First-principles data

| Compound | Symmetry | System | Method | Remark | Result |
|---|---|---|---|---|---|
| discandium carbide | R-3m | - | PBEsol | - | density of electronic states g(E) within roughly 0.4 eV on either side of the Fermi level 0.759 states/eV per atom |
| Cu5Si2S7 | C2 | - | LDA | - | density of electronic states g(E) within roughly 0.4 eV on either side of the Fermi level 0.422 states/eV per atom |
| chromium palladium telluride (CrPd5Te) | P4/mmm | - | vdW-DF-cx | not the ground state | density of electronic states g(E) within roughly 0.4 eV on either side of the Fermi level 0.861 states/eV per atom; spin polarization P close to the Fermi level 62.78 %; highest spin moment of any atom 3.348 Bohr magnetons |
| intermetallic Sc8Ta(001) surface | I4/mmm | film thickness 9.0 Å | r2SCAN | - | surface energy per unit area 1.23 J/m^2 |
| intermetallic La2Zn2In(100) surface | P4/mbm | film thickness 10.8 Å | r²SCAN+SOC | - | workfunction 2.76 eV |
| intermetallic Mg4NiZn | Fmmm | - | HSE06 | - | density of electronic states g(E) within roughly 0.4 eV on either side of the Fermi level 0.326 states/eV per atom |
| intermetallic Sr2ZnAl3 | Cm | lanthanum incorporated on the strontium sublattice (La_Sr) (site 2 of 2), sublattice concentration 1/8 | N12 | doubtful: it includes the strain energy of another functional's geometry | ΔE_sub -1.07 eV |
| intermetallic Au2Ag(100) surface | Cmcm | film thickness 4.1 Å | HSE06 | doubtful | density of electronic states g(E) within roughly 0.2 eV on either side of the Fermi level 0.211 states/eV per atom |
| potassium tantalum arsenide (K7TaAs4) | Pmn21 | neutral arsenic vacancy (V_As) (6-fold site), 24-atom cell, chemical potentials of the pure elements | SevenNet-l3i5 (machine-learned potential) | - | ΔEf 2.50 eV |
| intermetallic RuIr5(110) surface | P4/mmm | film thickness 3.8 Å | LDA | doubtful: it includes the strain energy of another functional's geometry | surface energy per unit area 3.85 J/m^2 |
| calcium iridium oxide (Ca4IrO6) | R-3c | tin incorporated on the iridium sublattice (Sn_Ir), sublattice concentration 1/4 | PBEsol | - | ΔE_sub -2.16 eV |
| CSi7(100) surface | C2/m | film thickness 11.2 Å | vdW-DF-cx | - | workfunction 4.37 eV |
| NbTiCAs | P-3m1 | neutral carbon on the titanium site (C_Ti), 32-atom host supercell | rev-vdW-DF2 | - | density of electronic states g(E) within roughly 0.4 eV on either side of the Fermi level 0.413 states/eV per atom |
| intermetallic Ta2Co3Au2(0001) surface | R-3m | film thickness 19.9 Å | r2SCAN | doubtful: the cells may be in different spin or electronic states, so their differences needn't come from the stated change | workfunction 5.04 eV |
| intermetallic Ag4Cu | - | (001)-oriented film, film thickness ca. 11 Å, Miller indices {103} in the underlying tetragonal lattice, Au substitution at the outermost Ag positions | HSE06 | - | density of electronic states g(E) within roughly 0.2 eV on either side of the Fermi level 0.231 states/eV per atom |
| La3CuSiS7 | P63 | Bi substituting for S (site 2 of 3), 1 in 14 | LDA | doubtful: it includes the strain energy of another functional's geometry | ΔE_sub 4.39 eV |
| Ba4AsBr5(100) surface | Immm | film thickness 7.3 Å | MACE-MPA-0+D3(BJ) (machine-learned potential) | - | surface energy per unit area 0.51 J/m^2 |
| intermetallic YRh2PdGa4 | R-3m | neutral gallium on the palladium site (Ga_Pd), 32-atom host supercell | rev-vdW-DF2 | - | density of electronic states g(E) within roughly 0.4 eV on either side of the Fermi level 0.462 states/eV per atom |
| pyrochlore europium hafnate | - | neutral oxygen vacancy (V_O) (next to 2 Hf), 44-atom cell, chemical potentials of the pure elements | r2SCAN | doubtful: it includes the strain energy of another functional's geometry | ΔEf 2.91 eV |
| scandium copper silicide (ScCu2Si2) | I4/mmm | titanium incorporated on the scandium sublattice (Ti_Sc), sublattice concentration 1/5 | r2SCAN | - | unit cell dimension a 3.771 Å; lattice parameter c 10.06 Å; avg. dopant–NN distance (16 neighbors) 3.012 Å; volumetric strain based on volume per atom -1.441 % |
| intermetallic Zr2Sn(101) surface | I4/mcm | film thickness 4.4 Å | HISS | doubtful: it includes the strain energy of another functional's geometry | surface energy per unit area 1.67 J/m^2 |
| rubidium silver gold hydride (Rb2AgAuH6) | I4/mmm | (100) face, film thickness 11.7 Å | LAK | - | ionisation energy 4.83 eV |
| silver zinc vanadium oxide (AgZnVO4) | I-4 | (100) face, film thickness 7.6 Å | HISS | - | theoretical minimum direct energy gap 4.691 eV |
| ScInZnSe3 | P21/m | - | r2SCAN | - | volume 25.9 Å^3/atom |